Al3Ni2Ru (P4/mmm, tetragonal) by DFT (r2SCAN) => ε″ (interband, 0.5 eV) 46, ε″ (interband, 0.75 eV) 31, ε″ (interband, 1 eV) 26, ε″ (interband, 1.25 eV) 20, ε″ (interband, 1.5 eV) 17, ε″ (interband, 2 eV) 13
AgCl4In (P-42c, tetragonal) by r2SCAN+rVV10 => m_e* 0.49 m0
In2Te5(I) by r2SCAN + spin-orbit coupling => spin-orbit-induced spin splitting in the valence band 27 meV, coefficient α of the SOC-induced valence-band spin splitting 0.64 eV Å, spin-splitting energy ΔE (CB) 82 meV
TcHICl6 (P1) by r2SCAN+rVV10 => distance between the nearest hydrogen and chlorine atoms 1.40 Å, distance between the nearest technetium and chlorine atoms 2.26 Å, distance between the nearest iodine and chlorine atoms 2.56 Å
AlMo2Sc (P4mm, tetragonal) by DFT (r2SCAN) => Mo–Mo nearest-neighbor distance 2.67 Å, distance between the nearest molybdenum and aluminum atoms 2.74 Å, distance between the nearest scandium and molybdenum atoms 2.86 Å
C34H22F4 (P-1, triclinic) by hybrid DFT (HSE06) => calculated smallest direct band-gap energy E_g,dir 2.86 eV, calculated energy gap including spin-orbit interaction 2.74 eV
CsHgKO2 (I4mm, tetragonal) by DFT (r2SCAN) => magnitude of the K quadrupole coupling constant 2.13 MHz, max. NQR freq. (K) 1.07 MHz
AlCCo2La (Cmcm, orthorhombic) by DFT (r2SCAN) => volume per atom 15.2 Å³/atom